DFT results

Calculations on SrCaMgAs2 (Cmc21) with r²SCAN+rVV10 yield a distance to the next valence band of 0.18 eV.
Calculations on rubidium tetrathiotungstate (Pnma, orthorhombic) with r²SCAN+rVV10 yield a distance to the next valence band of 0.00 eV.
Calculations on dilanthanum triselenide (P21/m, monoclinic) with r²SCAN+rVV10 yield a distance to the next valence band of 0.41 eV.
With r2SCAN, we obtain for TlSO3Cl (R-3m) a distance to the next valence band of 0.02 eV.
Calculations on Sr3Al3Ge2SbO14 (P321, trigonal) with r2SCAN yield a distance to the next valence band of 0.00 eV.
Calculations on Na4Sc3InS8 (R-3m, rhombohedral) with r2SCAN yield a distance to the next valence band of 0.00 eV.
Calculations on CdSO4 (Cmcm) with r2SCAN yield a distance to the next valence band of 0.05 eV.
With r2SCAN, we obtain for KWO2F3 (Imma, orthorhombic) a distance to the next valence band of 0.13 eV.
With r2SCAN, we obtain for Rb2MgFeH6 (P-3m1, trigonal) a distance to the next valence band of 0.00 eV.
Calculations on KNa4CuO2S (P4/mmm, tetragonal) with r2SCAN yield a distance to the next valence band of 0.00 eV.
With r2SCAN, we obtain for AgGe2BO6 (C2/c, monoclinic) a distance to the next valence band of 0.00 eV.
With r2SCAN, we obtain for Li4OCl2 (I4/mmm, tetragonal) a distance to the next valence band of 0.00 eV.
With r²SCAN+rVV10, we obtain for Sr4AsCl5 (C2/m, monoclinic) a distance to the next valence band of 0.24 eV.
Calculations on BaSr2PbF8 (I4/mmm, tetragonal) with r2SCAN yield a distance to the next valence band of 1.34 eV.
Calculations on Mg4GeSi (P4/mmm) with r2SCAN yield a distance to the next valence band of 0.00 eV.
Calculations on iridium(III) fluoride (R-3c, rhombohedral) with r2SCAN yield a distance to the next valence band of 0.45 eV.
With r²SCAN+rVV10, we obtain for NaAgGaCl5 (C2/c, monoclinic) a distance to the next valence band of 0.00 eV.
Calculations on Fr2BiCuBr6 (Fm-3m, cubic) with r²SCAN+rVV10 yield a distance to the next valence band of 0.25 eV.
Calculations on monoclinic BaBiO3 (C2/m) with r2SCAN yield a distance to the next valence band of 1.44 eV.
With r2SCAN, we obtain for La2(SeO3)3 (P-1) a distance to the next valence band of 0.03 eV.
With r²SCAN+rVV10, we obtain for NH4Au(SCN)2 (C2/c) a distance to the next valence band of 0.00 eV.
With r²SCAN+rVV10, we obtain for Ra4CaS5 (R-3m, rhombohedral) a distance to the next valence band of 0.05 eV.
Calculations on selenious anhydride (P212121, orthorhombic) with r²SCAN+rVV10 yield a distance to the next valence band of 0.00 eV.
With r²SCAN+rVV10, we obtain for magnesium fluoroborate (C2/m, monoclinic) a distance to the next valence band of 0.02 eV.